Simulation summary

* P-4m2 GaAlAs₂ with 6.8×10²⁰ C atoms/cm³ occupying 6.25% of the Ga positions, ordered alloy, periodic dopants in charge state q = 0, undoped lattice parameters from r2SCAN, w/o SOC: TASK on r²SCAN geometries (remark: not checked against measurements) calculated mean height above the valence band edge of the majority-spin impurity band in the forbidden gap 1.28 eV, calculated bottom of the majority-spin impurity band in the band gap, measured from the valence band maximum 0.82 eV, calculated energy above E_v of the top of the majority-spin impurity band in the band gap 1.41 eV, occupancy of the majority-spin in-gap impurity band 88 %, degree of localisation on C of the majority-spin impurity band in the gap 22 %, contribution of the atoms neighboring C to the majority-spin in-gap impurity band 39 %